DFT results

GGA-PBEsol run on YScTe3 [P2_1/m, No. 11] (remark: without LO-TO splitting) finished: ω_max(Γ) = 254 cm-1
GGA-PBEsol run on Sc6Ir5Pt [Cmmm, No. 65] (remark: without LO-TO splitting) finished: ω_max(Γ) = 337 cm-1
PET-OMat-S+D3(BJ) (machine-learned potential) run on WMo2S4Te2 [Cm, No. 8] (remark: without LO-TO splitting) finished: ω_max(Γ) = 431 cm-1
SevenNet-0 (machine-learned potential) run on K2BaCd2Te4 [C2/m, No. 12] (remark: without LO-TO splitting) finished: ω_max(Γ) = 133 cm-1